DFT results

Crystal & Space group & Theory & Result \\
\hline
Y$_4$Ni$_2$C$_5$ & Pmm2, no. 25 & r²SCAN & stiffness coefficient c$_{11}$ 225 GPa; stiffness coefficient c$_{12}$ 81.2 GPa; stiffness coefficient c$_{13}$ 72.1 GPa; stiffness coefficient c$_{22}$ 258 GPa; stiffness coefficient c$_{23}$ 73.5 GPa; stiffness coefficient c$_{33}$ 324 GPa \\
BaPtP$_2$O$_7$ & Pnma, no. 62 & r²SCAN & electron occupation of the 2p subshell per oxygen atom 4.8; occupied O 2p band center relative to the valence band maximum -5.78 eV \\